{"compound": "dissociation of adsorbed BHOC(CH3)(CHC(CH3)(O)) into adsorbed BOC(CH3)(CHC(CH3)(O)) and an adsorbed H atom on the (10-15) surface of Ru", "method": "optB88-vdW//rev-vdW-DF2", "remark": "not checked against measurements", "reaction energy (each species adsorbed separately) [eV]": -0.46}
{"compound": "low-cristobalite SiO2(101) with 4.9 single silanol groups per square nanometre", "system": "reaction O-Zr(NMe2)3* + H → O-Zr(NMe2)2* + HNMe2 (ligand's removal by a hydrogen atom; following O-H* + Zr(NMe2)4 → O-Zr(NMe2)3* + HNMe2; the grafted Zr is bonded to one O and one OH of the surface), 1.63 nm² cell", "method": "r2SCAN+rVV10", "remark": "not checked against measurements; other bonds change too", "reaction energy (from the separated reactants to the separated products) [eV]": -0.98, "reaction energy (from the separated reactants to the adsorbed products, before desorption) [eV]": -1.59, "desorption energy of the gaseous product [eV]": 0.62}
{"compound": "Mo(C6H6)(CO)* → Mo(C6H6)* + CO* on Mo(110)", "method": "RPBE//rev-vdW-DF2", "remark": "this method puts whole depositions too far uphill; close to its periodic image, so may depend on the cell's size", "reaction energy (each species adsorbed separately) [eV]": 0.47}